First-principles data

- α-cristobalite SiO2(101) with 4.9 single silanols per nm², band of the torsion of OH bonded to Si (mixed with the Hf-C stretch of CH3 bonded to Hf; one mode per cell) at the reacting site after the step O-H* + Hf(MeCp)2Me(OMe) → O-Hf(MeCp)2Me* + MeOH, 1.6 nm² cell: DFT-PBEsol (remark: not checked against measurements; the product may have lower forms; rough, from few k-points) infrared intensity per cell, sum of the two in-plane polarizations 51 km/mol